Compound & Space group & System & Method & Result & lab value \\
\hline
CdSe & - & thin film exposing the (110) face, about 9 Å thick, with Te for the outermost Se & HSE06@PBE & calculated energy gap 1.86 eV & - \\
MgZnTe2 & P3m1, No. 156 & (11-20)-oriented surface, 8.8 Å film & DFT-PBEsol & VBM depth below vacuum 5.62 eV & - \\
trigonal Te & P3121 & (0001) surface, 9.9 Å film & DFT-r2SCAN & electron work function 4.66 eV & Te (P3121): work function = 4.7 eV (contact potential) \\
HfZr & P-6m2, No. 187 & (11-20)-oriented surface, 8.0 Å film & DFT-PBE & mean distance to the closest neighbouring atom 3.034 Å; distance between the top and bottom atomic planes of the slab 6.168 Å; min. internuclear distance 3.009 Å & - \\